Crystal & Space group & Case & Method & Remark & Substitution energy [eV] \\
\hline
BeZn4Te5 & R3m & Ga substituting for Zn (site 3 of 4), 1 in 16 & vdW-DF2 & doubtful: it includes the strain energy of another functional's geometry & 1.03 \\